According to r2SCAN+rVV10, Mg3BiSb (space group P3m1) has a rms displacement at 298 K (Mg, c) of 0.136 Å, a rms displacement at 298 K (Mg, perpendicular to c) of 0.146 Å, a rms displacement at 298 K (Bi, c) of 0.110 Å, a rms displacement at 298 K (Bi, perpendicular to c) of 0.136 Å, a rms displacement at 298 K (Sb, c) of 0.108 Å and a rms displacement at 298 K (Sb, perpendicular to c) of 0.127 Å.

According to DFT-r2SCAN, BaCu$_{3}$O$_{4}$ (space group Cmmm, no. 65) has a rms displacement at 298 K (Ba, a) of 0.092 Å, a rms displacement at 298 K (Ba, b) of 0.096 Å, a rms displacement at 298 K (Ba, c) of 0.090 Å, a rms displacement at 298 K (Cu, a) of 0.066 Å, a rms displacement at 298 K (Cu, b) of 0.065 Å and a rms displacement at 298 K (Cu, c) of 0.122 Å.

According to r2SCAN+U, CaLaCoNbO$_{6}$ (space group Pc, no. 7) has a rms displacement at 298 K (O, a) of 0.084 Å, a rms displacement at 298 K (O, b) of 0.086 Å and a rms displacement at 298 K (O, c) of 0.085 Å.

At the r2SCAN+U level, Ag$_{3}$CrF$_{6}$ (space group R$\bar{3}$c, no. 167) shows a rms displacement at 298 K (Ag, c) of 0.174 Å, a rms displacement at 298 K (Ag, perpendicular to c) of 0.182 Å, a rms displacement at 298 K (Cr, c) of 0.149 Å, a rms displacement at 298 K (Cr, perpendicular to c) of 0.144 Å, a rms displacement at 298 K (F, c) of 0.187 Å and a rms displacement at 298 K (F, perpendicular to c) of 0.199 Å.

At the r2SCAN+rVV10 level, SrCaMgAsP (space group Cmc21) shows a rms displacement at 298 K (P, a) of 0.080 Å, a rms displacement at 298 K (P, b) of 0.092 Å and a rms displacement at 298 K (P, c) of 0.121 Å.

At the r2SCAN+U level, NiIrTeO6 (space group P-31c) shows a rms displacement at 298 K (Ni, c) of 0.075 Å, a rms displacement at 298 K (Ni, perpendicular to c) of 0.069 Å, a rms displacement at 298 K (Ir, c) of 0.060 Å, a rms displacement at 298 K (Ir, perpendicular to c) of 0.053 Å, a rms displacement at 298 K (Te, c) of 0.062 Å and a rms displacement at 298 K (Te, perpendicular to c) of 0.057 Å.

At the r2SCAN+U level, NaMnO2 (space group Pmmn) shows a rms displacement at 298 K (O, a) of 0.066 Å, a rms displacement at 298 K (O, b) of 0.096 Å and a rms displacement at 298 K (O, c) of 0.068 Å.

At the DFT-r2SCAN level, Cu$_{2}$MgSiSe$_{4}$ (space group Pmn2$_{1}$, no. 31) shows a rms displacement at 298 K (Cu, a) of 0.134 Å, a rms displacement at 298 K (Cu, b) of 0.138 Å, a rms displacement at 298 K (Cu, c) of 0.127 Å, a rms displacement at 298 K (Mg, a) of 0.121 Å, a rms displacement at 298 K (Mg, b) of 0.128 Å and a rms displacement at 298 K (Mg, c) of 0.122 Å.

According to DFT-r2SCAN, Mg2SeS (space group P-4m2) has a rms displacement at 298 K (Mg, c) of 0.118 Å, a rms displacement at 298 K (Mg, perpendicular to c) of 0.117 Å, a rms displacement at 298 K (Se, c) of 0.111 Å, a rms displacement at 298 K (Se, perpendicular to c) of 0.110 Å, a rms displacement at 298 K (S, c) of 0.111 Å and a rms displacement at 298 K (S, perpendicular to c) of 0.109 Å.

At the DFT-r2SCAN level, Cu$_{2}$MnHfS$_{4}$ (space group I$\bar{4}$2m, no. 121) shows a rms displacement at 298 K (Cu, c) of 0.173 Å, a rms displacement at 298 K (Cu, perpendicular to c) of 0.139 Å, a rms displacement at 298 K (Mn, c) of 0.125 Å, a rms displacement at 298 K (Mn, perpendicular to c) of 0.127 Å, a rms displacement at 298 K (Hf, c) of 0.104 Å and a rms displacement at 298 K (Hf, perpendicular to c) of 0.101 Å.

According to r2SCAN+U, inverse spinel NiFe$_{2}$O$_{4}$ (space group Imma, no. 74) has a rms displacement at 298 K (O, a) of 0.071 Å, a rms displacement at 298 K (O, b) of 0.071 Å and a rms displacement at 298 K (O, c) of 0.071 Å.

At the DFT-r2SCAN level, ErAu$_{3}$Al$_{7}$ (space group R$\bar{3}$c, no. 167) shows a rms displacement at 298 K (Er, c) of 0.075 Å, a rms displacement at 298 K (Er, perpendicular to c) of 0.078 Å, a rms displacement at 298 K (Au, c) of 0.068 Å, a rms displacement at 298 K (Au, perpendicular to c) of 0.073 Å, a rms displacement at 298 K (Al, c) of 0.080 Å and a rms displacement at 298 K (Al, perpendicular to c) of 0.086 Å.

According to DFT-r2SCAN, CaGeIrO6 (space group P-31c) has a rms displacement at 298 K (O, c) of 0.086 Å and a rms displacement at 298 K (O, perpendicular to c) of 0.078 Å.

At the r2SCAN+rVV10 level, K3Ca2UTe6 (space group C2/m) shows a rms displacement at 298 K (K, a) of 0.153 Å, a rms displacement at 298 K (K, b) of 0.150 Å, a rms displacement at 298 K (K, c) of 0.139 Å, a rms displacement at 298 K (Ca, a) of 0.115 Å, a rms displacement at 298 K (Ca, b) of 0.114 Å and a rms displacement at 298 K (Ca, c) of 0.132 Å.

At the DFT-r2SCAN level, Sm3TaO7 (space group C2221) shows a rms displacement at 298 K (O, a) of 0.100 Å, a rms displacement at 298 K (O, b) of 0.085 Å and a rms displacement at 298 K (O, c) of 0.078 Å.

At the r2SCAN+U level, CuCoO$_{3}$ (space group R$\bar{3}$, no. 148) shows a rms displacement at 298 K (Cu, c) of 0.056 Å, a rms displacement at 298 K (Cu, perpendicular to c) of 0.054 Å, a rms displacement at 298 K (Co, c) of 0.050 Å, a rms displacement at 298 K (Co, perpendicular to c) of 0.048 Å, a rms displacement at 298 K (O, c) of 0.064 Å and a rms displacement at 298 K (O, perpendicular to c) of 0.061 Å.

According to DFT-r2SCAN, Ti3Si (space group P42/n) has a rms displacement at 298 K (Ti, c) of 0.077 Å, a rms displacement at 298 K (Ti, perpendicular to c) of 0.074 Å, a rms displacement at 298 K (Si, c) of 0.069 Å and a rms displacement at 298 K (Si, perpendicular to c) of 0.070 Å.

At the DFT-r2SCAN level, Cu$_{2}$FeSnS$_{4}$ (space group P$\bar{4}$2m, no. 111) shows a rms displacement at 298 K (Cu, c) of 0.126 Å, a rms displacement at 298 K (Cu, perpendicular to c) of 0.122 Å, a rms displacement at 298 K (Fe, c) of 0.106 Å, a rms displacement at 298 K (Fe, perpendicular to c) of 0.098 Å, a rms displacement at 298 K (Sn, c) of 0.095 Å and a rms displacement at 298 K (Sn, perpendicular to c) of 0.092 Å.

According to DFT-r2SCAN, davidlloydite (Zn$_{3}$(AsO$_{4}$)$_{2}$·4H$_{2}$O) has a rms displacement at 298 K (As, a) of 0.090 Å, a rms displacement at 298 K (As, b) of 0.082 Å, a rms displacement at 298 K (As, c) of 0.082 Å, a rms displacement at 298 K (O, a) of 0.117 Å, a rms displacement at 298 K (O, b) of 0.118 Å and a rms displacement at 298 K (O, c) of 0.104 Å.

At the r2SCAN+rVV10 level, SrCaZnSbAs (space group Cmc2$_{1}$, no. 36) shows a rms displacement at 298 K (Zn, a) of 0.093 Å, a rms displacement at 298 K (Zn, b) of 0.119 Å, a rms displacement at 298 K (Zn, c) of 0.124 Å, a rms displacement at 298 K (Sb, a) of 0.089 Å, a rms displacement at 298 K (Sb, b) of 0.087 Å and a rms displacement at 298 K (Sb, c) of 0.104 Å.

According to DFT-r2SCAN, AgBF$_{4}$ (space group Pnma, no. 62) has a rms displacement at 298 K (Ag, a) of 0.131 Å, a rms displacement at 298 K (Ag, b) of 0.192 Å, a rms displacement at 298 K (Ag, c) of 0.154 Å, a rms displacement at 298 K (B, a) of 0.131 Å, a rms displacement at 298 K (B, b) of 0.141 Å and a rms displacement at 298 K (B, c) of 0.126 Å.

At the DFT-r2SCAN level, Mn$_{2}$IrS$_{4}$ (space group P4$_{1}$22, no. 91) shows a rms displacement at 298 K (Mn, c) of 0.092 Å, a rms displacement at 298 K (Mn, perpendicular to c) of 0.092 Å, a rms displacement at 298 K (Ir, c) of 0.068 Å, a rms displacement at 298 K (Ir, perpendicular to c) of 0.070 Å, a rms displacement at 298 K (S, c) of 0.086 Å and a rms displacement at 298 K (S, perpendicular to c) of 0.084 Å.

At the DFT-r2SCAN level, YAB (YAl$_{3}$(BO$_{3}$)$_{4}$) (space group R32, no. 155) shows a rms displacement at 298 K (O, c) of 0.079 Å and a rms displacement at 298 K (O, perpendicular to c) of 0.068 Å.

According to r2SCAN+U, NiV2O6 (space group C2/c) has a rms displacement at 298 K (O, a) of 0.110 Å, a rms displacement at 298 K (O, b) of 0.133 Å and a rms displacement at 298 K (O, c) of 0.112 Å.